- Cd5 Se1 Te4 (No. 139), at p = 4 GPa: r2SCAN lattice constant a 4.160 Å, lattice constant c 29.56 Å, density 7.475 g/cm³, mean distance to the nearest neighbour 2.881 Å, shortest distance from Se to its first shell of neighbours 2.780 Å, longest distance from Se to its first shell of neighbours 2.941 Å
- As2 Cl2 Ge1 Si1 (No. 5), (001) plane strained biaxially by +2.25%, remaining dimensions unchanged: PBE+D3(BJ) mean distance to the nearest neighbour 2.180 Å, shortest distance from Cl to its first shell of neighbours 2.092 Å, longest distance from Cl to its first shell of neighbours 2.092 Å
- Mn1 Pd1 (No. 123): PBE+rVV10L energy of formation -0.2 eV/atom
- vanadium-gallium (V3Ga) (No. 65): SCAN density of states within about 0.2 eV of the Fermi level 1.073 states/eV per atom, mean Fermi velocity 2.966 10⁵ m/s